Computed values

When one Kr atom in amorphous SiO2 of low density (at one cell's bottleneck, in a ring of 8 Si and 8 O atoms, centred 2.36 Å from the nearest atom of the undisturbed glass, closest contact Kr to O 2.78 Å, at the transition state) is calculated with r²SCAN+rVV10 (remark: the glass is a bond-switching model), the Kr Bader charge is 0.02 e, the max. atomic displ. (host atoms) is 0.49 Å and the glass deformation energy E_def is 0.52 eV.
We ran DFT-r2SCAN on an In atom (bonded to 5 O; to 6 O without the defect; 2.32 Å from the defect) at an O vacancy (charge +2; the missing O was bonded to 2 In and 2 Ga; nearest metals Ga at 2.2 Å, In at 2.3 Å, Ga at 2.3 Å, In at 2.7 Å and Zn at 3.0 Å) in amorphous InGaZnO₄ (a-InGaZnO₄) (remark: such values missed their lab check, which had only other elements; a learned potential made the glass; includes a lasting rearrangement of the glass) and found that its C_Q(¹¹⁵In) is -409 MHz and its quadrupolar asymmetry parameter ηQ is 0.56.